Simulation summary

SrMg2As2 (space group P-3m1, #164), (11-20) surface plane, 17.6 Å film by GGA-PBEsol => electron affinity 3.03 eV
Ba6RhSb2 (space group P31m, #157), H_i× center, 27-atom cell by GGA-PBEsol => largest shift of a host atom 0.268 Å
CsCl-type CaHg (space group Pm-3m, #221), Ga_Hg center, 1 in 16 by r²SCAN => substitution energy 0.25 eV
HfZr3Rh4Cu4Zn4 (space group I222, #23) by r²SCAN => density of states within about 0.4 eV of the Fermi level 0.526 states/eV per atom, energy of mixing from HfRhCuZn and ZrRhCuZn in the I-4m2 structure 0.120 meV/atom
SrPd4Al8 (space group C2/m, #12), Pt_Pd center, 1 in 8 by OFR2 => density of states within about 0.4 eV of the Fermi level 0.287 states/eV per atom
Sb2S2Te (space group R3m, #160), freestanding sheet, 1 layer by HISS (remark: doubtful) => ionization energy 5.47 eV
Mg4ZnSe5 (space group I-4m2), (100) surface, 8.3 Å film by GGA-PBEsol => ionization energy 6.17 eV
CuI (space group P-3m1), sheet, 1 layer by HISS+SOC => electron affinity 2.12 eV; vs experiment: CuI (F-43m): electron affinity 3 eV
Cu2Si (space group P-62m, #189), (10-10) surface plane, 21.9 Å film by LDA (remark: doubtful: it includes the strain energy of another functional's geometry) => surface energy 1.42 J/m2
V5Ru6Zn (space group Cmmm), (010) surface, 6.3 Å film by HSE => density of states within about 0.2 eV of the Fermi level 0.747 states/eV per atom
ScNi2Au (space group P4/mmm, #123) by MS0 (remark: doubtful) => density of states within about 0.4 eV of the Fermi level 0.294 states/eV per atom
CdGaAsS (space group R3m, #160) by r²SCAN => volume 23.9 Å³/atom